Calculated properties

formula	symmetry	case	method	result
gamma titanium monoaluminide	-	Ge-for-Al substitution (GeAl), sublattice concentration 1/16	r2SCAN	length of lattice vector a 2.810 angstrom; unit cell dimension c 4.055 angstrom; average nearest-neighbor distance at the 12-coordinate dopant site 2.821 angstrom; atomic volume change ΔΩ/Ω_0 -0.374 %
BaAg3In	I4mm	(100) surface, 7.5 Å film	r2SCAN+SOC	work function Φ 3.53 eV
TaAsTe	Immm	-	r2SCAN	density of states N(E) averaged over approximately E_F ± 0.2 eV 0.457 states/eV per atom
Cu2Al(10-10) surface	P-3m1	film 3.6 angstroms in thickness	HISS	work function Φ 3.83 eV
TaMo2N3	P-31m	-	r2SCAN	computed VBM–CBM gap 0.00 eV
chromium tetraphosphide (CrP4)	-	film with its surfaces parallel to the (001) planes, ≈11-Å-thick layer	vdW-DF-cx	magnetization M 0.11 μB/atom
TiNbAl(10-10) surface	P63/mmc	film 7.9 angstroms in thickness	WC	work function Φ 3.97 eV
hexagonal Sb2Te	P-3m1	Be-for-Sb substitution (BeSb) (site 1 of 3), sublattice concentration 1/24	r2SCAN+D3(BJ)	length of lattice vector a 4.259 angstrom; unit cell dimension c 17.97 angstrom; average nearest-neighbor distance at the 3-coordinate dopant site 2.451 angstrom; atomic volume change ΔΩ/Ω_0 -1.093 %